DFT results

MACE-MPA-0 (machine-learned potential) predicts that hexagonal ordered Sn0.5Ge0.5 (P63/mmc, no. 194) has an energy difference ΔE with respect to the I-4m2 phase of 27.39 meV per atom.